| crystal | system | method | remark | result |
|---|---|---|---|---|
| wurtzite AlN alloyed with Be and Zr at 12.5% and 12.5% of the cation sites, respectively | zero pressure, single Al36Be6Zr6N48 SQS realization, uniform (no nucleation or domain walls) switching through the layered hexagonal structure | r2SCAN+rVV10 | this method missed its lab check; real films switch at far lower fields | forward-switching intrinsic Ec, from the steepest gradient of the energy–polarization path 21.0 MV/cm; backward-switching intrinsic Ec, from the steepest gradient of the energy–polarization path 21.1 MV/cm |
| wurtzite Al0.67Sc0.33N(0001) film sandwiched between two Pt(111) electrodes under short-circuit boundary conditions | 8 cation planes thick, ordered alloy with zigzag chains of the rarer cation, fcc Pt strained to fit the film, abrupt single-domain model, polarized from bottom to top, with one added N atom in the layer of cation plane 3 from the bottom, one per 55 Å², neutral cell, planes counted from the interface that the polarization points away from | r2SCAN+rVV10 | not checked against measurements | out-of-plane component of the cation–anion relative polar displacement for cation layer 1 0.45 angstrom; out-of-plane component of the cation–anion relative polar displacement for cation layer 2 0.53 angstrom; out-of-plane component of the cation–anion relative polar displacement for cation layer 3 0.65 angstrom; out-of-plane component of the cation–anion relative polar displacement for cation layer 4 0.51 angstrom; out-of-plane component of the cation–anion relative polar displacement for cation layer 5 0.50 angstrom; out-of-plane component of the cation–anion relative polar displacement for cation layer 6 0.50 angstrom |